Simulation summary

HSE06 run on complex of one oxygen vacancy and 2 hydrogen atoms near the m-HfO2(001)/a-SiO2 interface, at a depth of 0.2 Å in monoclinic HfO2 from interface 1 (remark: one site in one model; a nearby site is lower; a lower state of another sort isn't counted; includes a wider rearrangement of the stack; this method missed its lab check) finished: Fermi level above the monoclinic HfO2 VBM at which charge states +2 and 0 have equal formation energy = 3.56 eV